bare α-Al2O3(0001), Cl atom (bonded to Zr) of intact adsorbed ZrCl4, coverage 0.73 per nm² | r²SCAN+rVV10 | d_Cl-Zr 2.42 Å | vertical distance above the highest heavy atom of the adsorbate-free surface 2.7 Å